{"formula": "rearranged form of bare C54-TiSi₂(001), after adsorbing 3.8 N per nm²", "case": "A = 1.57 nm² per surface cell", "xc": "r2SCAN+rVV10", "remark": "a rebuilt layer, which a real surface needn't reach; from a provisional projection", "⟨ICOHP⟩ before modification (intact back bonds to Si and Ti, surface Ti receiving 1 added N) [eV]": -1.58, "⟨ICOHP⟩ after modification (intact back bonds to Si and Ti, surface Ti with 1 added N) [eV]": -1.53}